Formula; Space group; Method; Remark; Result
tetragonal MgCoSi; P4/nmm, #129; phonons alone in r2SCAN, at 300 K; -; electron λ_mfp (300 K, r2SCAN) 11.6 nm
Li3In4Ge4; P-43m; r²SCAN; -; volume per atom 22 Å^3/atom
tetragonal NaAl5Ge; I4/mmm, #139; r2SCAN+rVV10; -; volume per atom 18 Å^3/atom
monoclinic RbAuI3; C2/m, #12; r2SCAN+rVV10; or more; effective electron mass mn* in the direction of largest mass 50 m_e